DFT-r2SCAN run on Re-doped Cu Σ5 (210)[001] symmetric tilt grain boundary (fcc), area per solute atom of 0.86 nm² (remark: this method missed its lab check) finished: impurity segregation energy from substitutional solution in bulk copper, energetically most favourable site (negative if bound) = -0.15 eV
r2SCAN with semicore states run on a-GaZnO (Ga:Zn = 1:2), O atom (bonded to 1 Ga and 3 Zn at 1.85 to 2.13 Å), undefected host, quenched structure no. 5 (remark: such values missed their lab check; a learned potential made the glass; the sign means little, as η is near 1) finished: oxygen-17 quadrupolar coupling C_Q = 2.74 MHz
r2SCAN+rVV10 with HSE06 band edges run on triclinic Ge4SeS3 (P-1), Pt(i) center, alloy with an ordered atomic arrangement (remark: a lower state may be missing) finished: zero-phonon line energy E_ZPL for capture of an electron by the defect with charge +2 = 1.08 eV, lattice reorganization energy λ (e⁻ capture, initial q = +2) = 0.62 eV, emission bandwidth at 300 K for electron capture by a center of charge +2 = 0.43 eV
r2SCAN on HSE06 geometries run on HfSiO4 (I41/amd), La on Hf's site, charge 0, spin 1/2, about C1 symmetry, nucleus: Hf with 8 O at 2.03 to 2.30 Å, 2.09 Å from the atom with the most spin (remark: the defect's images may have set the spin's place) finished: net unpaired spin inside the atomic Voronoi polyhedron = -0.011 electrons